Computed values

compound; symmetry; system; functional; remark; result
SrPb3S4; #166; under uniaxial strain of -1% in the [1-100] direction; r2SCAN; -; "energy relative to the unstrained cell 0.553 meV/atom; uniaxial stress, positive in tension -0.651 GPa"
CdIn2SiO6; #146; +2.25% biaxial strain parallel to (0001), zero out-of-plane strain; PBEsol; -; "energy relative to the unstrained cell 15.99 meV/atom; mean in-plane stress, positive in tension 9.434 GPa"
Cu2CaGeTe4; #121; biaxially strained by -2.4% in the (100) plane; PBEsol+D3; -; "energy relative to the unstrained cell 2.893 meV/atom; mean in-plane stress, positive in tension -0.654 GPa"
GaSiO3; #162; shear strain of +2.25% between the [0001] and [11-20] directions; MACE-MPA-0+D3(BJ) (machine-learned potential); -; "energy relative to the unstrained cell 0.586 meV/atom; shear stress 0.715 GPa"
BaCO3; #160; biaxially strained by -1% in the (0001) plane; WC; -; "energy relative to the unstrained cell 0.935 meV/atom; mean in-plane stress, positive in tension -1.029 GPa"
Bi3SbS4Br4; P1; +2.4% biaxial strain in the (100) plane; LDA; -; "energy relative to the unstrained cell 5.322 meV/atom; mean in-plane stress, positive in tension 1.304 GPa"
chalcopyrite ZnSiP2; -; under uniaxial strain of -0.8% in the [100] direction; PBEsol; -; "energy relative to the unstrained cell 0.400 meV/atom; uniaxial stress, positive in tension -0.809 GPa"
GaAlSSe2; #9; biaxially strained by -1.5% in the (001) plane; r2SCAN; -; "energy relative to the unstrained cell 3.036 meV/atom; mean in-plane stress, positive in tension -1.394 GPa"
Ni3AgAu2In6; #148; +4.5% biaxial strain parallel to (0001), zero out-of-plane strain; PET-MAD-S 1.6 (machine-learned potential); -; "energy relative to the unstrained cell 39.23 meV/atom; mean in-plane stress, positive in tension 6.305 GPa"
PdSe2; #14; biaxially strained by -1% in the (001) plane; optB88-vdW; -; "energy relative to the unstrained cell 0.619 meV/atom; mean in-plane stress, positive in tension -0.354 GPa"
Sb4AlNAs4; #82; under uniaxial strain of -0.5% in the [110] direction; PET-OMAD-S (machine-learned potential); doubtful: the cells may differ in a second way, such as a distortion that only some of them made, so their differences needn't come from the stated change; "energy relative to the unstrained cell -0.020 meV/atom; uniaxial stress, positive in tension -0.077 GPa"
LiIBr2; P63/mmc; -2% uniaxial strain along [1-100]; r2SCAN; -; "energy relative to the unstrained cell 0.770 meV/atom; uniaxial stress, positive in tension -0.397 GPa"
Na2Pb2S3; C2/m; +1.5% uniaxial strain along [001], other dimensions held; PET-OMAD-S (machine-learned potential); -; "energy relative to the unstrained cell 0.688 meV/atom; uniaxial stress, positive in tension 0.518 GPa"
ZrNbAs; #139; biaxially strained by -0.8% in the (001) plane; HISS; doubtful; energy relative to the unstrained cell 2.679 meV/atom
Ba3Ti2O7; Fmm2; -2.25% uniaxial strain along [010], other dimensions held; rigid-ion Morse (force field); doubtful; "energy relative to the unstrained cell 4.756 meV/atom; uniaxial stress, positive in tension -4.948 GPa"
ordered Mg0.5Zn0.5S0.5Se0.5; #115; biaxially strained by +1% in the (001) plane; PBEsol; -; "energy relative to the unstrained cell 0.874 meV/atom; mean in-plane stress, positive in tension 0.616 GPa"
Hf2SiO; #194; biaxially strained by +1.5% in the (0001) plane; r2SCAN; -; "energy relative to the unstrained cell 4.803 meV/atom; mean in-plane stress, positive in tension 3.336 GPa"
LiSrZnF6; #149; biaxially strained by -0.75% in the (0001) plane; MACE-MPA-0 (machine-learned potential); -; "energy relative to the unstrained cell 0.382 meV/atom; mean in-plane stress, positive in tension -0.580 GPa"
Ga2AlAsSb2; P3m1; +2.25% uniaxial strain along [0001]; PET-OMat-S (machine-learned potential); -; "energy relative to the unstrained cell 4.137 meV/atom; uniaxial stress, positive in tension 2.082 GPa"
β-V2O5; -; under uniaxial strain of -1.2% in the [100] direction; PET-MAD-S 1.6+D3(BJ) (machine-learned potential); -; "energy relative to the unstrained cell 0.728 meV/atom; uniaxial stress, positive in tension -1.781 GPa"
In2O3; #12; uniaxial ε_[100] = +3%, ε_⊥ = 0; PBEsol; -; "energy relative to the unstrained cell 6.522 meV/atom; uniaxial stress, positive in tension 5.347 GPa"
CsRbNaAlH6; #216; +1% biaxial strain parallel to (001), zero out-of-plane strain; r2SCAN; -; "energy relative to the unstrained cell 0.556 meV/atom; mean in-plane stress, positive in tension 0.578 GPa"
NaScAg2Cl6; #146; +1.5% biaxial strain parallel to (0001), zero out-of-plane strain; LDA; -; "energy relative to the unstrained cell 2.896 meV/atom; mean in-plane stress, positive in tension 1.356 GPa"
ordered Sc0.25Ga0.25Al0.5N; #160; biaxially strained by +2.25% in the (0001) plane; LDA; -; "energy relative to the unstrained cell 13.83 meV/atom; mean in-plane stress, positive in tension 8.512 GPa"
ordered AlP0.5Sb0.5; #160; under uniaxial strain of +0.75% in the [0001] direction; r2SCAN; -; "energy relative to the unstrained cell 0.560 meV/atom; uniaxial stress, positive in tension 0.962 GPa"
AgAlSnS4; #82; biaxially strained by -0.8% in the (001) plane; PET-OMat-S (machine-learned potential); -; "energy relative to the unstrained cell 0.319 meV/atom; mean in-plane stress, positive in tension -0.255 GPa"
TiPt2S2Se4; #156; biaxially strained by -1% in the (0001) plane; r2SCAN+D3(BJ)-ATM; -; "energy relative to the unstrained cell 2.075 meV/atom; mean in-plane stress, positive in tension -1.646 GPa"
ZnSiAs2; #160; +2% biaxial strain parallel to (11-20), zero out-of-plane strain; HSE12; -; "energy relative to the unstrained cell 8.440 meV/atom; mean in-plane stress, positive in tension 2.938 GPa"
L12 Ni3Sn; #221; biaxially strained by +1.5% in the (001) plane; PET-MAD-S 1.6 (machine-learned potential); -; "energy relative to the unstrained cell 4.063 meV/atom; mean in-plane stress, positive in tension 3.318 GPa"
ordered CaS0.25Se0.75; #65; biaxially strained by -1.2% in the (001) plane; r2SCAN; -; "energy relative to the unstrained cell 2.640 meV/atom; mean in-plane stress, positive in tension -1.421 GPa"
orthorhombic PtGe; -; biaxially strained by +3% in the (001) plane; PET-OMat-S (machine-learned potential); -; "energy relative to the unstrained cell 17.02 meV/atom; mean in-plane stress, positive in tension 5.046 GPa"
Na2Ga2O2SSe; #6; biaxially strained by -2% in the (001) plane; MACE-MPA-0 (machine-learned potential); -; "energy relative to the unstrained cell 4.407 meV/atom; mean in-plane stress, positive in tension -1.814 GPa"